monoclinic ZrO2 (P21/c), Ga on Zr's site next to Nb on Zr's site, charge +1, spin 1/2, about C1 symmetry, nucleus: Zr with 7 O at 2.04 to 2.27 Å, 2.27 Å from the atom with the most spin
functional: DD-PBE0 on HSE06 geometries
remark: a lower, rearranged state exists; the isotropic part is numerically unsure by about 3 MHz; the isotropic part lacks core polarization
⁹¹Zr Fermi contact term A$_{iso}$: 8.99 MHz

HfZrO4 (Pc), Al on Hf's site next to Ga on Hf's site, polar orthorhombic phase, Hf and Zr in alternate (001) planes, charge -1, spin 1/2, about C1 symmetry, nucleus: Zr with 7 O at 2.02 to 2.31 Å, 2.22 Å from the atom with the most spin
functional: PBEsol on HSE06 geometries
remark: this charge is never the stable one; the isotropic part is numerically unsure by about 3 MHz; the isotropic part lacks core polarization
⁹¹Zr Fermi contact term A$_{iso}$: 4.55 MHz